Relaxed structures from a DFT study of a Si dangling bond (backed by three O) near the interface of SiO2 on Si(110)

They can include metastable forms and reference structures, such as a clean host or a free molecule. Learned potentials proposed many of the starting structures, and made any amorphous part.

A reaction's end (FH7O73Si152), relaxed in r2SCAN:
233
Lattice="10.8886 0 0 0 11.5491 0 -0.1241 0.8352 31.0585" pbc="T T T"
Si 1.518 4.099 0.543
Si 1.518 0.33 0.638
Si 7.921 2.162 0.636
Si 7.955 6.088 0.637
Si 2.855 6.053 0.68
Si 1.429 7.907 0.654
Si 2.724 9.873 0.709
Si 6.614 0.218 0.845
Si 2.915 2.215 0.788
Si 6.669 4.138 0.85
Si 8.043 9.928 0.831
Si 6.671 8.033 0.866
Si 9.5 2.203 2.438
Si 0.024 4.12 2.439
Si 9.515 6.045 2.448
Si 0.01 0.302 2.499
Si -0.01 7.963 2.54
Si 9.537 9.913 2.626
Si 4.058 6.043 2.701
Si 3.989 9.886 2.699
Si 5.338 0.254 2.775
Si 4.056 2.218 2.805
Si 5.401 4.13 2.787
Si 5.371 7.992 2.783
Si 1.29 0.284 4.511
Si 8.181 2.199 4.453
Si 1.28 4.129 4.479
Si 8.188 6.047 4.458
Si 1.291 7.967 4.526
Si 6.815 0.273 4.581
Si 2.631 2.21 4.625
Si 6.835 4.127 4.601
Si 2.646 6.045 4.561
Si 6.825 7.972 4.6
Si 2.63 9.899 4.583
Si 8.178 9.902 4.561
Si 9.495 2.197 6.421
Si 10.844 4.127 6.429
Si 9.494 6.053 6.429
Si 5.42 0.277 6.482
Si 10.851 0.276 6.458
Si 4.054 2.205 6.497
Si 5.429 4.125 6.491
Si 4.053 6.044 6.461
Si 5.421 7.971 6.492
Si 10.853 7.97 6.47
Si 4.052 9.899 6.471
Si 9.503 9.898 6.494
Si 1.342 0.274 8.379
Si 6.77 0.273 8.406
Si 2.699 2.201 8.411
Si 8.131 2.199 8.355
Si 1.334 4.124 8.356
Si 6.773 4.124 8.412
Si 2.702 6.046 8.388
Si 8.129 6.052 8.36
Si 1.343 7.97 8.388
Si 6.766 7.973 8.421
Si 2.704 9.897 8.406
Si 8.129 9.897 8.403
Si 4.053 2.198 10.333
Si 9.501 2.195 10.275
Si -0.031 4.126 10.28
Si 5.415 4.123 10.333
Si 4.056 6.048 10.317
Si 9.499 6.053 10.278
Si -0.019 7.972 10.316
Si 4.054 9.895 10.343
Si 9.507 9.893 10.312
Si -0.025 11.819 10.302
Si 5.413 11.821 10.328
Si 5.416 7.974 10.351
Si 2.677 2.196 12.239
Si 8.14 2.192 12.201
Si 1.327 4.129 12.208
Si 6.786 4.123 12.244
Si 2.695 6.05 12.233
Si 8.145 6.052 12.207
Si 8.156 9.893 12.238
Si 1.327 11.813 12.238
Si 6.787 11.808 12.236
Si 1.333 7.974 12.259
Si 6.784 7.981 12.275
Si 2.695 9.897 12.274
Si 4.068 2.179 14.132
Si 9.519 2.189 14.104
Si -0.027 4.12 14.131
Si 4.081 6.064 14.138
Si 9.5 6.056 14.126
Si 5.41 4.109 14.158
Si -0.021 7.972 14.197
Si 5.415 7.99 14.207
Si 4.036 9.9 14.225
Si 9.498 9.887 14.174
Si -0.023 11.812 14.168
Si 5.417 11.818 14.151
Si 8.207 2.196 16.035
Si 1.458 4.101 15.963
Si 8.072 6.046 15.991
Si 2.716 6.061 16.037
Si 2.771 2.16 16.075
Si 6.781 4.09 16.066
Si 8.078 9.901 16.056
Si 1.325 11.843 16.109
Si 6.782 11.85 16.062
Si 1.301 7.962 16.165
Si 6.706 7.983 16.186
Si 2.673 9.892 16.183
Si 9.5 5.934 17.811
Si 9.631 2.323 17.936
Si 0.171 4.186 17.862
Si 4.118 2.175 18.022
Si 5.452 4.104 18.025
Si 4.028 5.98 17.979
Si 10.681 7.954 18.014
Si 9.422 9.954 17.955
Si -0.047 11.815 18.042
Si 5.458 11.791 18.008
Si 5.295 7.929 18.154
Si 3.997 9.966 18.169
O 8.588 2.756 19.144
O 8.586 5.512 19.128
H 3.212 2.179 19.211
O 0.998 4.329 19.299
O 3.087 5.945 19.329
O 6.434 11.704 19.335
O 6.367 4.128 19.407
O 8.539 10.08 19.35
O 0.867 11.602 19.397
O 6.137 7.656 19.567
O 3.137 10.277 19.556
Si 7.955 4.138 19.718
Si 1.894 5.327 20.218
Si 0.272 7.917 20.305
Si 7.439 10.837 20.252
Si 1.768 10.653 20.357
O 1.018 6.554 20.795
O 1.058 9.261 20.752
H 9.833 7.945 20.947
Si 6.157 8.155 21.099
O 6.668 9.692 21.1
O 8.297 4.133 21.271
O 8.102 11.874 21.301
O 2.492 4.508 21.464
O 1.956 11.458 21.733
O 4.682 8.144 21.778
O 7.06 7.198 22.062
O 3.082 2.099 22.379
O 4.948 3.977 22.356
Si 3.352 3.685 22.526
Si 8.744 4.589 22.734
Si 7.695 0.827 22.783
O 6.609 2.012 22.764
O 9.232 6.14 22.825
Si 2.082 0.963 22.949
O 9.971 3.685 23.238
Si 8.155 7.271 23.273
O 0.694 1.642 23.442
Si 6.087 3.411 23.374
Si 4.489 8.285 23.379
O 8.451 8.876 23.44
O 6.988 11.154 23.55
O 9.012 1.255 23.586
O 7.375 4.369 23.599
O 3.314 9.303 23.716
Si 10.204 2.265 23.98
O 4.125 6.831 24.004
O 5.868 8.857 24.043
O 2.939 4.049 24.06
Si 7.233 9.699 24.154
O 2.689 11.756 24.248
O 0.916 9.743 24.47
Si 2.427 10.216 24.708
O 5.348 3.245 24.817
O 7.838 6.859 24.828
H 0.201 10.155 24.98
Si 3.905 3.776 25.343
Si 3.61 6.662 25.538
O 10.124 2.532 25.583
O 2.012 6.909 25.643
O 7.638 9.969 25.727
H 9.114 10.455 25.812
O 10.275 7.145 25.925
F 9.954 10.919 25.877
O 9.043 4.872 26.119
O 4.027 5.204 26.104
Si 8.804 6.47 26.076
H 6.626 0.72 26.251
O 3.265 2.658 26.3
O 2.892 10.015 26.26
O 4.37 7.811 26.372
Si 9.459 3.439 26.746
Si 0.803 7.058 26.7
Si 6.755 10.912 26.776
O 5.341 10.211 26.939
Si 4.069 9.246 27.051
O 8.129 2.789 27.419
O 8.112 7.041 27.42
O 1.351 1.329 27.587
O 1.012 8.354 27.637
Si 2.639 2.29 27.73
O 0.864 5.813 27.715
O 10.476 3.611 27.996
O 7.497 10.912 28.204
O 9.849 12.085 28.446
O 2.18 3.658 28.475
O 9.684 9.458 28.498
O 3.722 1.49 28.636
Si 0.795 4.488 28.607
O 3.852 8.898 28.62
O 7.375 4.95 28.714
Si 7.445 3.352 28.778
Si 7.404 6.55 28.781
Si 0.364 9.203 28.83
Si 0.54 12.152 28.777
O 5.92 2.838 28.855
O 5.893 7.136 28.865
O 1.109 10.64 28.923
Si 8.93 10.833 28.908
Si 4.748 7.993 29.63
Si 4.793 2.062 29.702
O 8.292 2.909 30.101
O 8.282 6.992 30.085
O 0.711 1.364 30.198
O 0.556 4.854 30.166
O 0.491 8.511 30.286
O 3.749 6.998 30.43
O 8.809 10.86 30.51
O 5.516 0.894 30.557
O 5.505 8.996 30.645
H 3.541 10.714 30.624
O 4.003 3.045 30.715
H 5.584 5.032 30.779

A reaction's end (FH7O73Si152), relaxed in r2SCAN:
233
Lattice="10.8886 0 0 0 11.5491 0 -0.1241 0.8352 31.0585" pbc="T T T"
Si 1.524 0.348 0.623
Si 1.488 4.126 0.562
Si 7.981 6.133 0.641
Si 7.967 2.201 0.663
Si 2.865 6.052 0.69
Si 1.458 7.919 0.662
Si 2.737 9.895 0.719
Si 2.894 2.262 0.799
Si 8.036 9.97 0.797
Si 6.639 0.295 0.911
Si 6.71 4.175 0.854
Si 6.675 8.06 0.86
Si 0.027 0.321 2.498
Si 9.528 2.229 2.46
Si 0.024 4.155 2.463
Si 9.523 6.078 2.462
Si 0.001 7.991 2.537
Si 9.536 9.938 2.602
Si 4.074 6.054 2.704
Si 4 9.907 2.709
Si 5.35 0.273 2.821
Si 4.064 2.234 2.805
Si 5.419 4.143 2.782
Si 5.379 8.012 2.781
Si 1.301 0.3 4.513
Si 8.191 2.215 4.464
Si 1.294 4.152 4.489
Si 8.19 6.067 4.464
Si 1.301 7.987 4.525
Si 6.829 0.29 4.614
Si 2.641 2.229 4.627
Si 6.844 4.142 4.603
Si 2.659 6.066 4.562
Si 6.83 7.993 4.601
Si 2.641 9.917 4.592
Si 8.189 9.918 4.554
Si 9.505 2.211 6.428
Si 10.852 4.143 6.434
Si 9.5 6.067 6.432
Si 5.427 0.291 6.503
Si 10.859 0.289 6.459
Si 4.061 2.219 6.502
Si 5.436 4.139 6.492
Si 4.062 6.06 6.463
Si 5.429 7.987 6.495
Si 10.861 7.982 6.47
Si 4.059 9.913 6.481
Si 9.512 9.91 6.489
Si 1.347 0.282 8.381
Si 6.777 0.283 8.42
Si 2.703 2.211 8.413
Si 8.137 2.208 8.358
Si 1.34 4.135 8.36
Si 6.779 4.133 8.413
Si 2.709 6.056 8.388
Si 8.134 6.061 8.363
Si 1.349 7.979 8.389
Si 6.773 7.983 8.424
Si 2.708 9.905 8.411
Si 8.136 9.906 8.401
Si 4.057 2.203 10.335
Si 9.506 2.2 10.277
Si -0.027 4.131 10.281
Si 5.419 4.128 10.332
Si 4.061 6.053 10.316
Si 9.503 6.058 10.281
Si -0.015 7.976 10.316
Si 4.058 9.899 10.347
Si 9.511 9.898 10.309
Si -0.021 11.824 10.303
Si 5.416 11.825 10.336
Si 5.421 7.979 10.352
Si 2.679 2.196 12.24
Si 8.142 2.192 12.199
Si 1.33 4.13 12.209
Si 6.789 4.124 12.242
Si 2.697 6.051 12.229
Si 8.146 6.053 12.208
Si 8.159 9.894 12.234
Si 1.33 11.813 12.239
Si 6.789 11.809 12.241
Si 1.335 7.974 12.258
Si 6.786 7.982 12.276
Si 2.697 9.897 12.275
Si 4.069 2.175 14.132
Si 9.519 2.184 14.099
Si -0.029 4.115 14.129
Si 4.083 6.06 14.132
Si 9.499 6.052 14.128
Si 5.411 4.105 14.154
Si -0.021 7.968 14.193
Si 5.416 7.987 14.207
Si 4.037 9.896 14.226
Si 9.499 9.884 14.169
Si -0.023 11.808 14.168
Si 5.418 11.813 14.154
Si 8.205 2.186 16.027
Si 1.456 4.091 15.958
Si 8.069 6.038 15.992
Si 2.712 6.051 16.024
Si 8.078 9.893 16.05
Si 2.771 2.151 16.075
Si 6.779 4.081 16.062
Si 1.324 11.836 16.11
Si 6.78 11.841 16.066
Si 1.302 7.954 16.157
Si 6.704 7.977 16.187
Si 2.67 9.886 16.181
Si 9.496 5.917 17.811
Si 9.628 2.307 17.926
Si 0.168 4.17 17.855
Si 9.424 9.937 17.946
Si 4.118 2.164 18.023
Si 5.447 4.097 18.017
Si 4.02 5.97 17.962
Si 10.681 7.937 18.002
Si -0.05 11.801 18.043
Si 5.457 11.778 18.013
Si 5.28 7.92 18.147
Si 3.987 9.957 18.17
O 8.571 2.739 19.121
O 8.591 5.494 19.134
H 3.21 2.173 19.209
O 0.996 4.31 19.292
O 3.074 5.942 19.308
O 8.537 10.053 19.336
O 6.434 11.681 19.338
O 6.361 4.125 19.399
O 0.854 11.585 19.406
O 6.097 7.63 19.569
O 3.121 10.26 19.555
Si 7.948 4.118 19.709
Si 1.894 5.31 20.204
Si 7.444 10.811 20.248
Si 0.265 7.891 20.29
Si 1.754 10.63 20.362
O 1.014 6.532 20.791
O 1.043 9.235 20.756
H 9.824 7.912 20.928
Si 6.122 8.137 21.098
O 6.675 9.658 21.086
O 8.29 4.082 21.262
O 8.123 11.848 21.286
O 2.509 4.491 21.44
O 4.644 8.175 21.775
O 1.933 11.416 21.751
O 6.996 7.142 22.054
O 3.076 2.062 22.326
O 4.957 3.926 22.335
Si 3.359 3.645 22.493
Si 8.735 4.546 22.723
Si 7.716 0.785 22.777
O 6.63 1.972 22.76
O 9.205 6.103 22.793
Si 2.084 0.945 22.943
O 9.967 3.656 23.234
Si 8.115 7.218 23.243
Si 6.091 3.364 23.364
Si 4.468 8.283 23.383
O 8.447 8.812 23.373
O 0.715 1.642 23.459
O 7.004 11.099 23.503
O 9.037 1.21 23.581
O 7.371 4.334 23.593
O 3.249 9.252 23.764
Si 10.208 2.239 23.983
O 2.933 3.992 24.027
O 4.091 6.807 23.964
O 5.862 8.839 24.022
Si 7.264 9.656 24.129
O 2.727 11.756 24.239
H 0.417 9.186 24.587
O 0.834 10.049 24.623
O 5.342 3.212 24.8
O 7.826 6.827 24.811
Si 2.434 10.246 24.75
Si 3.895 3.728 25.314
Si 3.569 6.612 25.491
O 10.108 2.515 25.586
O 1.966 6.876 25.612
O 7.714 9.903 25.668
O 10.27 7.18 25.893
O 9.075 4.883 26.124
O 3.985 5.162 26.065
Si 8.802 6.478 26.061
F 6.608 12.218 26.19
O 3.262 2.628 26.292
O 4.332 7.733 26.343
O 2.93 10.006 26.281
Si 9.453 3.435 26.747
Si 0.783 7.048 26.701
Si 6.828 10.753 26.719
O 5.422 10.037 26.835
Si 4.099 9.171 27.024
O 8.123 2.805 27.433
O 8.122 7.055 27.409
O 1.378 1.335 27.6
O 1.042 8.348 27.616
Si 2.64 2.326 27.737
O 0.785 5.824 27.728
O 10.47 3.588 28.003
O 7.526 10.836 28.158
O 2.165 3.708 28.439
O 9.88 12.032 28.36
O 9.726 9.426 28.508
Si 0.764 4.493 28.616
O 3.865 8.819 28.59
O 3.72 1.598 28.696
Si 7.475 3.372 28.804
O 7.494 4.972 28.761
Si 7.449 6.569 28.79
Si 0.409 9.192 28.827
H 4.743 11.154 28.815
Si 0.555 12.138 28.765
O 5.925 2.942 28.891
O 5.916 7.095 28.871
O 1.146 10.634 28.918
Si 8.953 10.801 28.871
H 5.286 10.91 29.244
Si 4.758 7.945 29.626
Si 4.782 2.209 29.75
O 8.307 2.885 30.122
O 8.309 7.06 30.089
O 0.677 1.345 30.194
O 0.538 4.854 30.178
O 0.547 8.5 30.28
O 3.755 6.962 30.435
O 8.798 10.896 30.469
O 5.501 8.962 30.64
H 3.559 10.723 30.643
O 5.473 1.09 30.681
O 3.958 3.219 30.708
H 5.635 5.058 30.775

A reaction's end (FH7O73Si152), relaxed in r2SCAN:
233
Lattice="10.8886 0 0 0 11.5491 0 -0.1241 0.8352 31.0585" pbc="T T T"
Si 1.536 4.083 0.54
Si 1.514 0.299 0.612
Si 7.945 2.146 0.62
Si 7.97 6.073 0.645
Si 2.893 6.02 0.703
Si 1.48 7.881 0.684
Si 2.75 9.86 0.709
Si 6.656 0.189 0.81
Si 2.92 2.183 0.762
Si 6.689 4.118 0.848
Si 8.099 9.901 0.81
Si 6.695 8.024 0.859
Si 9.517 2.185 2.43
Si 0.041 4.102 2.434
Si 9.535 6.029 2.45
Si 0.026 0.283 2.491
Si 0.012 7.947 2.546
Si 9.554 9.894 2.634
Si 5.374 0.233 2.748
Si 4.095 6.023 2.714
Si 4.013 9.874 2.697
Si 4.072 2.188 2.782
Si 5.42 4.1 2.784
Si 5.398 7.982 2.781
Si 8.201 2.182 4.449
Si 1.306 0.27 4.503
Si 1.302 4.112 4.471
Si 8.203 6.03 4.457
Si 1.312 7.952 4.528
Si 6.832 0.259 4.572
Si 2.653 2.191 4.611
Si 6.853 4.106 4.599
Si 2.667 6.03 4.561
Si 6.843 7.958 4.603
Si 2.65 9.887 4.579
Si 8.194 9.887 4.565
Si 9.512 2.184 6.417
Si 10.862 4.114 6.422
Si 9.509 6.039 6.426
Si -0.021 0.264 6.453
Si 5.435 0.266 6.472
Si 4.068 2.192 6.489
Si 5.444 4.112 6.487
Si 4.069 6.031 6.463
Si -0.021 7.957 6.469
Si 5.435 7.959 6.492
Si 4.066 9.888 6.469
Si 9.519 9.886 6.495
Si 8.143 2.189 8.349
Si 1.354 0.264 8.375
Si 6.781 0.265 8.398
Si 2.71 2.192 8.403
Si 1.345 4.115 8.352
Si 6.785 4.114 8.409
Si 2.714 6.036 8.387
Si 8.14 6.042 8.356
Si 1.355 7.961 8.387
Si 6.778 7.964 8.421
Si 2.715 9.887 8.402
Si 8.14 9.887 8.401
Si 4.061 2.192 10.327
Si 9.509 2.189 10.271
Si -0.024 4.12 10.273
Si 5.423 4.117 10.328
Si 4.065 6.042 10.316
Si 9.507 6.047 10.276
Si -0.011 7.965 10.313
Si 4.062 9.889 10.339
Si 9.514 9.886 10.31
Si -0.017 11.813 10.297
Si 5.421 11.815 10.319
Si 5.425 7.967 10.351
Si 2.681 2.193 12.233
Si 8.145 2.189 12.196
Si 1.332 4.127 12.203
Si 6.791 4.12 12.239
Si 2.7 6.047 12.231
Si 8.149 6.05 12.204
Si 8.161 9.889 12.234
Si 1.331 11.809 12.234
Si 6.792 11.805 12.228
Si 1.337 7.97 12.256
Si 6.788 7.978 12.278
Si 2.7 9.893 12.268
Si 4.07 2.179 14.126
Si 9.521 2.189 14.1
Si -0.027 4.121 14.124
Si 4.083 6.064 14.139
Si 9.499 6.057 14.125
Si 5.418 11.817 14.14
Si 5.412 4.109 14.152
Si -0.019 7.971 14.193
Si 5.416 7.99 14.213
Si 4.037 9.9 14.221
Si 9.499 9.885 14.171
Si -0.023 11.811 14.163
Si 8.203 2.196 16.028
Si 1.458 4.105 15.953
Si 2.717 6.064 16.038
Si 8.066 6.053 15.989
Si 6.78 11.85 16.049
Si 2.769 2.163 16.067
Si 6.781 4.093 16.059
Si 8.074 9.9 16.051
Si 1.322 11.848 16.104
Si 1.302 7.965 16.159
Si 6.696 7.986 16.202
Si 2.669 9.898 16.175
Si 0.159 4.191 17.842
Si 9.495 5.943 17.808
Si 9.624 2.328 17.928
Si 9.418 9.958 17.947
Si 4.116 2.181 18.012
Si 5.453 4.109 18.016
Si 4.025 5.98 17.983
Si 10.683 7.96 18.008
Si -0.056 11.821 18.034
Si 5.455 11.799 17.991
Si 5.272 7.942 18.175
Si 3.986 9.981 18.163
O 8.594 2.769 19.146
O 8.587 5.522 19.131
H 3.212 2.184 19.203
O 0.975 4.336 19.283
O 3.091 5.918 19.337
O 8.536 10.085 19.342
O 6.439 11.721 19.311
O 6.367 4.133 19.399
O 0.845 11.606 19.396
O 3.127 10.306 19.546
O 6.066 7.688 19.618
Si 7.953 4.147 19.715
Si 1.879 5.316 20.209
Si 7.445 10.865 20.238
Si 0.28 7.924 20.297
Si 1.759 10.669 20.355
O 1.024 6.558 20.791
O 1.067 9.266 20.758
H 9.843 7.955 20.943
Si 6.081 8.232 21.137
O 6.671 9.738 21.101
O 8.277 4.142 21.276
O 8.12 11.926 21.254
O 2.444 4.461 21.449
O 1.937 11.486 21.726
O 4.595 8.316 21.792
O 6.919 7.248 22.134
O 4.915 4.01 22.34
O 3.123 2.079 22.444
Si 3.325 3.681 22.523
Si 7.721 0.876 22.74
O 6.592 2.033 22.719
Si 8.697 4.653 22.729
O 9.138 6.216 22.785
Si 2.029 0.99 22.945
O 0.676 1.795 23.323
Si 6.064 3.424 23.326
O 9.954 3.825 23.278
Si 8.059 7.312 23.304
Si 4.424 8.415 23.403
O 9.017 1.383 23.524
O 8.39 8.893 23.486
O 7.094 11.201 23.531
O 7.326 4.4 23.593
O 3.162 9.323 23.786
Si 10.206 2.372 23.945
O 2.914 4.096 24.047
O 4.137 6.919 23.987
O 5.79 9.013 24.048
Si 7.213 9.775 24.218
O 2.449 11.775 24.298
H 0.356 9.053 24.749
O 0.725 9.938 24.731
O 5.295 3.187 24.773
Si 2.31 10.25 24.81
O 7.822 6.855 24.863
H 5.136 1.434 25.01
F 4.981 12.058 25.007
Si 3.876 3.818 25.325
Si 3.64 6.718 25.518
O 10.152 2.56 25.562
O 2.027 6.92 25.618
O 7.563 9.985 25.779
O 10.312 7.167 25.918
O 9.091 4.898 26.136
O 4.077 5.247 26.054
Si 8.826 6.493 26.087
O 3.245 2.71 26.297
O 2.874 10.043 26.322
O 4.373 7.863 26.374
H 6.796 0.743 26.586
Si 9.482 3.448 26.741
Si 0.837 7.011 26.708
Si 6.781 10.871 26.903
Si 4.066 9.279 27.104
O 5.321 10.256 27.104
O 8.141 2.807 27.397
O 8.157 7.054 27.442
O 1.375 1.289 27.574
Si 2.65 2.265 27.725
O 0.892 5.725 27.656
O 1.09 8.27 27.673
O 10.485 3.568 28.01
O 7.514 10.697 28.339
O 9.877 11.957 28.363
O 2.185 3.605 28.513
O 9.764 9.352 28.518
O 3.761 1.472 28.598
Si 0.806 4.445 28.614
O 7.393 4.955 28.705
O 3.816 8.846 28.653
Si 0.558 12.087 28.749
O 5.94 2.842 28.845
Si 7.464 3.357 28.766
Si 7.426 6.555 28.787
O 5.913 7.134 28.865
Si 0.443 9.139 28.853
O 1.165 10.59 28.919
Si 8.989 10.712 28.928
Si 4.756 7.968 29.643
Si 4.82 2.042 29.679
O 8.316 2.909 30.083
O 8.303 6.981 30.096
O 0.687 1.304 30.173
O 0.573 4.866 30.158
O 0.568 8.458 30.309
O 5.552 0.875 30.525
O 3.787 6.95 30.453
O 8.951 10.808 30.54
H 3.567 10.701 30.625
O 4.015 3.007 30.698
O 5.508 8.977 30.657
H 5.604 5.011 30.776

A reaction's end (FH7O73Si152), relaxed in r2SCAN:
233
Lattice="10.8886 0 0 0 11.5491 0 -0.1241 0.8352 31.0585" pbc="T T T"
Si 1.526 4.101 0.536
Si 1.517 0.326 0.635
Si 7.929 2.164 0.632
Si 7.958 6.092 0.637
Si 2.864 6.05 0.687
Si 1.437 7.905 0.668
Si 2.729 9.873 0.71
Si 6.626 0.217 0.838
Si 2.918 2.21 0.777
Si 6.675 4.139 0.848
Si 8.055 9.927 0.82
Si 6.674 8.037 0.859
Si 9.504 2.203 2.437
Si 0.029 4.119 2.432
Si 9.519 6.044 2.447
Si 0.013 0.3 2.499
Si -0.004 7.961 2.549
Si 9.542 9.91 2.622
Si 4.066 6.045 2.705
Si 3.994 9.888 2.698
Si 5.345 0.255 2.768
Si 4.058 2.217 2.797
Si 5.405 4.128 2.784
Si 5.378 7.995 2.78
Si 1.294 0.284 4.51
Si 8.185 2.198 4.452
Si 1.285 4.129 4.474
Si 8.191 6.045 4.457
Si 1.297 7.966 4.531
Si 6.818 0.272 4.578
Si 2.635 2.209 4.62
Si 6.838 4.125 4.599
Si 2.651 6.045 4.562
Si 6.83 7.972 4.598
Si 2.635 9.899 4.582
Si 8.182 9.901 4.558
Si 9.498 2.196 6.42
Si 10.848 4.126 6.425
Si 9.497 6.051 6.428
Si 5.424 0.277 6.479
Si 10.854 0.276 6.457
Si 4.057 2.204 6.494
Si 5.433 4.123 6.49
Si 4.057 6.043 6.461
Si 5.425 7.969 6.49
Si 10.855 7.969 6.472
Si 4.056 9.898 6.471
Si 9.506 9.898 6.492
Si 1.344 0.272 8.378
Si 6.772 0.272 8.404
Si 2.701 2.2 8.408
Si 8.134 2.197 8.353
Si 1.336 4.123 8.354
Si 6.776 4.122 8.411
Si 2.704 6.044 8.387
Si 8.131 6.05 8.359
Si 1.345 7.969 8.389
Si 6.769 7.972 8.42
Si 2.706 9.896 8.405
Si 8.131 9.896 8.402
Si 4.054 2.196 10.331
Si 9.503 2.193 10.274
Si -0.03 4.124 10.277
Si 5.416 4.121 10.332
Si 4.058 6.047 10.316
Si 9.501 6.051 10.278
Si -0.017 7.97 10.316
Si 5.418 7.972 10.349
Si 4.056 9.893 10.342
Si 9.508 9.891 10.311
Si -0.023 11.817 10.301
Si 5.414 11.819 10.326
Si 2.678 2.194 12.238
Si 8.141 2.19 12.199
Si 1.328 4.127 12.207
Si 6.787 4.121 12.242
Si 2.696 6.048 12.232
Si 8.145 6.05 12.206
Si 8.157 9.891 12.238
Si 1.328 11.811 12.237
Si 6.787 11.806 12.234
Si 1.333 7.972 12.259
Si 6.785 7.979 12.274
Si 2.696 9.895 12.272
Si 4.068 2.177 14.132
Si 9.519 2.186 14.101
Si -0.028 4.117 14.129
Si 4.081 6.062 14.137
Si 9.499 6.054 14.126
Si 5.418 11.815 14.15
Si 5.411 4.107 14.157
Si -0.022 7.97 14.196
Si 5.415 7.988 14.206
Si 4.036 9.898 14.224
Si 9.498 9.885 14.175
Si -0.023 11.809 14.168
Si 8.208 2.192 16.032
Si 1.457 4.099 15.961
Si 8.072 6.045 15.992
Si 2.715 6.058 16.034
Si 2.769 2.158 16.074
Si 6.782 4.087 16.065
Si 8.077 9.899 16.059
Si 1.324 11.84 16.11
Si 6.781 11.847 16.062
Si 1.3 7.96 16.162
Si 6.705 7.981 16.186
Si 2.671 9.89 16.18
Si 9.499 5.931 17.814
Si 9.631 2.32 17.934
Si 0.171 4.184 17.861
Si 4.116 2.173 18.02
Si 5.452 4.101 18.022
Si 4.028 5.977 17.974
Si 10.681 7.953 18.013
Si 9.417 9.953 17.963
Si -0.05 11.812 18.044
Si 5.455 11.789 18.006
Si 5.29 7.928 18.151
Si 3.992 9.963 18.166
O 8.583 2.752 19.137
O 8.587 5.508 19.131
H 3.21 2.179 19.209
O 0.996 4.327 19.298
O 3.088 5.94 19.324
O 6.43 11.701 19.332
O 6.365 4.127 19.405
O 8.538 10.084 19.359
O 0.859 11.594 19.403
O 6.127 7.656 19.567
O 3.13 10.27 19.553
Si 7.953 4.133 19.716
Si 1.9 5.318 20.216
Si 0.28 7.91 20.3
Si 7.432 10.84 20.259
Si 1.766 10.649 20.361
O 1.03 6.55 20.8
O 1.059 9.255 20.77
H 9.842 7.934 20.944
Si 6.135 8.159 21.098
O 6.658 9.691 21.099
O 8.297 4.119 21.269
O 8.086 11.884 21.303
O 2.502 4.49 21.453
O 1.957 11.456 21.736
O 4.65 8.157 21.76
O 7.021 7.188 22.065
O 3.107 2.086 22.39
O 4.959 3.973 22.361
Si 3.364 3.678 22.525
Si 8.746 4.59 22.727
Si 7.702 0.829 22.798
O 6.595 1.996 22.799
O 9.214 6.149 22.805
Si 2.084 0.967 22.948
O 9.998 3.722 23.232
Si 8.124 7.26 23.268
O 0.712 1.678 23.429
Si 6.091 3.408 23.392
Si 4.477 8.294 23.365
O 8.45 8.852 23.438
O 9.032 1.298 23.552
O 7.388 4.359 23.601
O 7.045 11.14 23.57
O 3.266 9.275 23.725
Si 10.22 2.296 23.967
O 4.126 6.836 23.996
O 5.855 8.876 23.998
O 2.935 4.056 24.051
Si 7.247 9.684 24.18
O 2.659 11.746 24.257
H 0.53 9.012 24.352
O 0.83 9.906 24.528
Si 2.406 10.215 24.719
O 5.346 3.29 24.834
O 7.832 6.845 24.829
Si 3.892 3.795 25.344
Si 3.609 6.689 25.53
O 10.139 2.558 25.571
O 2.008 6.982 25.62
H 10.098 11.039 25.627
O 7.563 9.863 25.758
O 10.291 7.164 25.912
H 9.832 11.62 26.002
O 9.074 4.894 26.129
O 3.98 5.226 26.109
Si 8.811 6.486 26.074
F 6.654 0.723 26.202
O 3.251 2.671 26.294
O 2.863 9.992 26.264
O 4.385 7.833 26.359
Si 9.475 3.453 26.745
Si 0.812 7.051 26.708
Si 6.766 10.817 26.788
O 5.295 10.261 27.003
Si 4.057 9.252 27.065
O 8.149 2.81 27.421
O 8.13 7.052 27.424
O 1.366 1.314 27.591
Si 2.652 2.278 27.729
O 0.907 5.769 27.662
O 1.018 8.316 27.677
O 10.496 3.601 27.998
O 7.493 10.892 28.214
O 9.86 12.062 28.417
O 2.196 3.634 28.498
O 9.693 9.445 28.492
O 3.745 1.481 28.623
Si 0.817 4.475 28.602
O 3.828 8.868 28.624
O 7.383 4.96 28.715
Si 7.457 3.36 28.776
Si 7.413 6.558 28.78
Si 0.365 9.191 28.849
Si 0.547 12.138 28.776
O 5.934 2.848 28.861
O 5.901 7.143 28.858
O 1.117 10.626 28.929
Si 8.935 10.818 28.897
Si 4.748 7.984 29.632
Si 4.809 2.056 29.694
O 8.306 2.919 30.1
O 0.575 4.881 30.15
O 8.288 7.001 30.086
O 0.699 1.349 30.198
O 0.478 8.511 30.31
O 3.763 6.983 30.44
O 5.532 0.888 30.549
O 8.826 10.861 30.501
O 5.504 8.996 30.64
H 3.544 10.714 30.624
O 4.01 3.03 30.711
H 5.589 5.031 30.777
